Calculated properties

DFT (PBE) run on ScGaAlN₃ (space group P3m1), neutral Al vacancy (V_Al) (site 2 of 2), 36-atom cell, chemical potentials of the pure elements (remark: doubtful: a reported test of magnetic order or of stability may not show what is said of it) finished: defect formation energy = 7.7 eV
DFT (PBE) run on Si₆Ge₅Sn (space group P3m1), neutral interstitial Sn (Snᵢ), 36-atom cell, chemical potentials of the pure elements finished: defect formation energy = 2.8 eV
DFT (LDA) run on PbSnS₂ (space group Amm2), neutral antisite Pb on the S sublattice (Pb_S) (5-fold site), 24-atom cell, chemical potentials of the pure elements (remark: doubtful: it includes the strain energy of another functional's geometry) finished: defect formation energy = 2.3 eV
DFT (PBE) run on NbWGeSi₃ (space group Pm), neutral antisite Ge on the Si sublattice (Ge_Si) (next to 4 Ge, 3 Nb, 1 Si and 2 W), 24-atom cell, chemical potentials of the pure elements (remark: doubtful: it includes the strain energy of another functional's geometry) finished: defect formation energy = 0.6 eV
DFT (PBEsol) run on LiGdSe₂ (space group R3̄m), neutral Li vacancy (V_Li), 28-atom cell, chemical potentials of the pure elements finished: defect formation energy = 3.0 eV
PET-OMAD-S (machine-learned potential) run on Ga₃PAsSb (space group Imm2), neutral Ga vacancy (V_Ga) (next to 2 As and 2 P), 30-atom cell, chemical potentials of the pure elements finished: defect formation energy = 3.0 eV
LAK run on GeSi₂ (space group P3m1), neutral Si vacancy (V_Si) (site 8 of 8), in the germanium-rich limit, using a cell of 48 atoms (remark: doubtful: it includes the strain energy of another functional's geometry) finished: defect formation energy = 2.9 eV
LAK run on trigermanium tetranitride (Ge₃N₄) (space group I4̄3d), neutral interstitial Ge (Geᵢ), in the nitrogen-rich limit, using a cell of 28 atoms (remark: doubtful: it includes the strain energy of another functional's geometry) finished: defect formation energy = 9.5 eV
DFT (PBE) run on Cs₂AgCrCl₆ (space group P3̄m1), neutral interstitial Cs (Csᵢ), 30-atom cell, chemical potentials of the pure elements finished: defect formation energy = -0.7 eV
r2SCAN+rVV10 run on hcp metallic silver, neutral monovacancy (V_Ag), 36-atom cell, chemical potentials of the pure elements (remark: doubtful: it includes the strain energy of another functional's geometry) finished: defect formation energy = 0.9 eV [observed: Ag (Fm-3m): vacancy formation energy = 1.1 eV (average of experimental values)]
PET-OMAD-S (machine-learned potential) run on wurtzite CdTe (space group P63mc), neutral H interstitial, 36-atom cell, Te-rich finished: defect formation energy = 1.2 eV
MACE-MPA-0 (machine-learned potential) run on HfZr₂TiO₈ (space group Pm), neutral O vacancy (V_O) (site 6 of 8), 24-atom cell, chemical potentials of the pure elements finished: defect formation energy = 5.2 eV
SevenNet-0 (machine-learned potential) run on Ge2SbGaTe5 (space group P3m1), neutral Te-on-Ga antisite, 36-atom cell, from the pure elements (remark: doubtful: it includes the strain energy of another functional's geometry) finished: defect formation energy = 0.9 eV
DFT (LDA) run on SnGe5N8 (space group Pm), neutral Ge vacancy (site 1 of 5), 28-atom cell, from the pure elements (remark: doubtful: it includes the strain energy of another functional's geometry) finished: defect formation energy = 9.6 eV
SevenNet-l3i5+D3(BJ) (machine-learned potential) run on HfZrTi₂O₈ (space group Cm), neutral O vacancy (V_O) (site 1 of 8), 36-atom cell, chemical potentials of the pure elements finished: defect formation energy = 4.9 eV
MACE-MPA-0 (machine-learned potential) run on ordered Mg₀.₂₅Zn₀.₇₅O (space group Pmm2), neutral antisite Zn on the Mg sublattice (Zn_Mg), 32-atom cell, chemical potentials of the pure elements finished: defect formation energy = 2.4 eV
DFT (LDA) run on WSSe (space group P3̄m1), neutral Cu interstitial (Cuᵢ), biaxial ε_∥ = +1.5%, (0001) plane in the ordered lattice's basis, cell size 24 atoms, μ_i at pure-element values (remark: doubtful: it includes the strain energy of another functional's geometry) finished: defect formation energy = 1.5 eV
optB88-vdW run on La₂CCl (space group R3̄m), neutral Cl vacancy (V_Cl), 28-atom cell, chemical potentials of the pure elements (remark: doubtful: it includes the strain energy of another functional's geometry) finished: defect formation energy = 4.7 eV
SevenNet-l3i5 (machine-learned potential) run on Hf3ZrO8 (space group Amm2), neutral Zr interstitial, 24-atom cell, from the pure elements finished: defect formation energy = 4.6 eV
PW91 run on ordered Ga₀.₂Al₀.₈As (space group Imm2), neutral As vacancy (V_As) (next to 2 Al and 2 Ga), 30-atom cell, chemical potentials of the pure elements (remark: doubtful: it includes the strain energy of another functional's geometry) finished: defect formation energy = 3.4 eV
DFT (LDA) run on Bi₂Sb₂Se₃Te₃ (space group Cm), neutral Se vacancy (V_Se) (site 2 of 3), 30-atom cell, chemical potentials of the pure elements (remark: doubtful: it includes the strain energy of another functional's geometry) finished: defect formation energy = 2.3 eV
optB88-vdW run on TiMoS₄ (space group P6̄m2), neutral S vacancy (V_S) (next to 3 Mo), 24-atom cell, chemical potentials of the pure elements (remark: doubtful: it includes the strain energy of another functional's geometry) finished: defect formation energy = 3.5 eV
DFT (PBEsol) run on In₃GaPAs₃ (space group Pmm2), neutral antisite In on the Ga sublattice (In_Ga), 32-atom cell, chemical potentials of the pure elements finished: defect formation energy = 0.2 eV
DFT (r2SCAN) run on Ge₂Si (space group P3m1), neutral antisite Ge on the Si sublattice (Ge_Si) (site 2 of 4), in the silicon-rich limit, using a cell of 36 atoms (remark: doubtful: it includes the strain energy of another functional's geometry) finished: defect formation energy = 0.0 eV